Calculated properties

Task: estimate the transition-state theory on HSE06-D3(BJ)//r2SCAN+rVV10 result for the reaction C4H9S* + H* → BuSH at a full inhibitor layer of butanethiol (bound by BuSH + OH* → C4H9S* + H2O; 3.8 per nm²) on OH-terminated monoclinic HfO2(-111) (2.3 terminal and 2.3 bridging OH nm⁻²) (1.31 nm² periodic slab model) (remark: r2SCAN+rVV10 missed its lab check on layers' densities and losses; the saddle may be that of another motion).
Answer: forward activation energy from the Arrhenius equation at 250 °C 0.90 eV, 250 °C rate constant in the forward direction, as log10(k/s⁻¹) 4.5 and log10 of the reverse rate constant in s⁻¹ at 250 °C 10.8

Q: What does transition-state theory on r2SCAN+rVV10 give for the reaction C2H5S* → C2H5* + S* at a full inhibitor layer of diethyl disulfide (bound by Et2S2 → 2 C2H5S*; 2.5 per nm²) on bare (0001) face of ruthenium (1.57 nm² periodic slab model) (remark: this method missed its lab check on layers' densities and losses; with estimated vibrations)?
A: The forward activation energy from the Arrhenius equation at 250 °C is 0.55 eV, the log10 of the forward Arrhenius prefactor in s⁻¹ at 250 °C is 13.2, the 250 °C rate constant in the forward direction, as log10(k/s⁻¹) is 7.9 and the log₁₀ of the forward reaction rate per surface site (s⁻¹) at 250 °C, back reaction ignored is 7.9.

Q: What does transition-state theory on r2SCAN+rVV10 give for the reaction C2H5S* → C2H5* + S* at a full inhibitor layer of diethyl disulfide (bound by Et2S2 → 2 C2H5S*; 2.7 per nm²) on bare (110) face of tungsten (1.48 nm² periodic slab model) (remark: this method missed its lab check on layers' densities and losses; with estimated vibrations)?
A: The forward activation energy from the Arrhenius equation at 250 °C is 0.21 eV, the log10 of the forward Arrhenius prefactor in s⁻¹ at 250 °C is 13.1, the 250 °C rate constant in the forward direction, as log10(k/s⁻¹) is 11.1 and the log₁₀ of the forward reaction rate per surface site (s⁻¹) at 250 °C, back reaction ignored is 11.1.

Q: What does transition-state theory on r2SCAN+rVV10 give for the reaction 2 C2H5S* → C4H10S* + S* at a full inhibitor layer of ethanethiol (bound by EtSH → C2H5S* + ½ H2; 5.0 per nm²) on bare TiN(100) (1.78 nm² cell) (remark: this method missed its lab check on layers' densities and losses; with estimated vibrations)?
A: The forward activation energy from the Arrhenius equation at 250 °C is 1.49 eV, the log10 of the forward Arrhenius prefactor in s⁻¹ at 250 °C is 13.2, the 250 °C rate constant in the forward direction, as log10(k/s⁻¹) is -1.1 and the log₁₀ of the forward reaction rate per surface site (s⁻¹) at 250 °C, back reaction ignored is -1.1.

Q: What does transition-state theory on optB88-vdW//r2SCAN+rVV10 give for the reaction C5H15N2Si* → CH3* + C4H12N2Si* at a full inhibitor layer of tris(dimethylamino)(methyl)silane (bound by SiMe(NMe2)3 → SiC5H15N2* + C2H6N*; 1.3 per nm²) on bare (110) face of molybdenum (1.54 nm² periodic slab model) (remark: r2SCAN+rVV10 missed its lab check on layers' densities and losses; a higher saddle may lie on the way; with estimated vibrations)?
A: The forward activation energy from the Arrhenius equation at 250 °C is 0.82 eV, the 250 °C rate constant in the forward direction, as log10(k/s⁻¹) is 4.7 and the log₁₀ of the forward reaction rate per surface site (s⁻¹) at 250 °C, back reaction ignored is 4.7.

Task: estimate the transition-state theory on optB88-vdW//r2SCAN+rVV10 result for the reaction C2H5S* → C2H4 + SH* at a full inhibitor layer of ethanethiol (bound by EtSH → C2H5S* + ½ H2; 6.1 per nm²) on bare (111) face of copper (1.48 nm² periodic slab model) (remark: r2SCAN+rVV10 missed its lab check on layers' densities and losses; a lower path may exist; with estimated vibrations).
Answer: forward activation energy from the Arrhenius equation at 250 °C 1.54 eV, 250 °C rate constant in the forward direction, as log10(k/s⁻¹) -1.5 and log10 of the reverse rate constant in s⁻¹ at 250 °C 7.2

Task: estimate the transition-state theory on r2SCAN+rVV10 result for the reaction C6H6N* + H* → aniline at a full inhibitor layer of aniline (bound by aniline + OH* → C6H6N* + H2O; 3.3 per nm²) on (0001)-oriented hexagonal La2O3 with a hydroxyl-terminated surface carrying 10.0 OH sites per nm² (1.20 nm² periodic slab model) (remark: this method missed its lab check on layers' densities and losses; the slab has a lower form; the surface has many forms, and lower ones may exist).
Answer: forward activation energy from the Arrhenius equation at 250 °C 0.67 eV, log10 of the forward Arrhenius prefactor in s⁻¹ at 250 °C 13.3, 250 °C rate constant in the forward direction, as log10(k/s⁻¹) 6.8 and log10 of the reverse rate constant in s⁻¹ at 250 °C 11.4

Q: What does transition-state theory on r2SCAN+rVV10 give for the reaction C3H9OSi* + H* → C3H10OSi at a full inhibitor layer of (dimethylamino)trimethylsilane (bound by SiMe3(NMe2) + H* → SiC3H9* + C2H7N; 2.5 per nm²) on amorphous-like RuO2 layer on Ru(0001) with 3.8 surface OH per nm² (modelling Ru's native oxide) (1.57 nm² periodic slab model) (remark: this method missed its lab check on layers' densities and losses; its electronic state is in doubt; one patch of a glass that a learned potential made)?
A: The forward activation energy from the Arrhenius equation at 250 °C is 0.62 eV, the log10 of the forward Arrhenius prefactor in s⁻¹ at 250 °C is 13.3, the 250 °C rate constant in the forward direction, as log10(k/s⁻¹) is 7.3, the log10 of the reverse rate constant in s⁻¹ at 250 °C is 9.9, the Arrhenius activation energy for desorption of the gaseous product at 250 °C is 1.63 eV and the log10 of the product desorption prefactor in s⁻¹ (250 °C) is 18.8.